At the DFT (LDA) level, Al₃AsSb₂ (space group P3m1) shows an atomic volume of 26.3 Å^3/atom.
According to PBE+U, Co2ZrO5 (space group Cmcm) has an enthalpy of formation of -2.14 eV atom⁻¹.
At the PET-MAD-S 1.6 (machine-learned potential) level, intermetallic SrAl₄ (space group I4/mmm) (under uniaxial strain of +3% in the [001] direction) shows a strain energy per atom of 4.915 meV/atom and a uniaxial stress (+ tensile, − compressive) of 2.383 GPa.
At the r2SCAN+D3(BJ) level, Cu2SeBr2 (space group Pmmm) (at 4 GPa) shows a maximum first-shell bond length around selenium of 2.341 angstrom and a relative volume variation of -14.18 %.
According to DFT-PBEsol, ruthenium aluminum gallium oxide (Ru₄AlGaO₈) (space group F4̄3m) has an enthalpy of formation of -1.14 eV atom⁻¹.
At the DFT-PBEsol level, LaZn3Si2 (space group P6/mmm) shows a density of states within about 0.2 eV of the Fermi energy of 0.446 states/eV per atom.
According to DFT-HSE06, a 2D sheet of SnSSe (remark: doubtful) has a VBM depth below vacuum of 6.94 eV.
According to DFT-PBE, iridium palladium nickel silicide (IrPd₂Ni₅Si₈) (space group Pm) (under uniaxial strain of +1.5% in the [100] direction) has a lattice parameter a of 5.402 angstrom, a b lattice parameter of 3.350 angstrom, a unit cell dimension c of 11.77 angstrom, a volumetric mass density of 7.195 g/cm3, a mean distance to the closest neighbouring atom of 2.338 angstrom and a minimum first-shell distance around Ir of 2.399 angstrom.
According to RPBE, tungsten molybdenum carbide (WMoC) (space group Pnc2) has a density of states within about 0.4 eV of the Fermi energy of 0.534 states/eV per atom.
At the DFT-PBEsol level, intermetallic Fe₂Ni₃Ag₃ (space group P4mm) shows a density of states within about 0.2 eV of the Fermi energy of 1.157 states/eV per atom and a maximum site-projected spin moment of 3.153 μ_B.
At the DFT-PBE level, Sn5Ge7 (space group P3) (+1.2% shear strain between [0001] and [11-20]) shows a density of states within about 0.4 eV of the Fermi energy of 0.122 states/eV per atom, a strain energy per atom of 0.327 meV/atom and a stress in shear of 0.305 GPa.
At the TPSS level, mercury manganese nitride (Hg₂Mn₂N) (space group Cmmm) shows an atomic volume of 17.4 Å^3/atom.